First-principles data

GGA-PBEsol predicts that Pt5NiAs (Pmmm, #47) has a density of states within about 0.4 eV of the Fermi level of 1.096 states/eV per atom and a largest spin moment on one atom of 0.754 μB.
r2SCAN+SOC gives a neutral Mg-site vacancy (V_Mg) in MgIr2Sn2 (Pmmn, #59) (cell size N_atoms = 30) a density of states within about 0.4 eV of the Fermi level of 0.402 states/eV per atom.
PBEsol+U predicts that Cd substituting for Cu (4-fold site) in Cu3InO6 (Cmmm) (1 in 9) has a density of states within about 0.4 eV of the Fermi level of 0.350 states/eV per atom, a spin polarisation near the Fermi level of -17.61 %, a net spin moment of the cell of 10.92 μB and a largest spin moment on one atom of 0.839 μB.
r²SCAN gives a S-for-O substitution (S_O) in CaIrO3 (P6322, #182) (substitution level 1/18) a density of states within about 0.4 eV of the Fermi level of 0.393 states/eV per atom.
r²SCAN gives a Si-for-C substitution (Si_C) in Mo2GaC (R3m, #160) (substitution level 1/7) a density of states within about 0.4 eV of the Fermi level of 0.519 states/eV per atom.
WC gives a Fe-for-Mn substitution (Fe_Mn) in G-phase MnAl12 (substitution level 1/4) a density of states within about 0.4 eV of the Fermi level of 0.299 states/eV per atom.
HSE06 gives Nb2Mo2O9N (P1, #1) (closely spaced dopants) a density of states within about 0.4 eV of the Fermi level of 0.138 states/eV per atom.
GFN1-xTB (tight binding) gives a neutral Nb vacancy in Nb2WS5Se (Cm) (36-atom cell) a density of states within about 0.4 eV of the Fermi level of 0.855 states/eV per atom.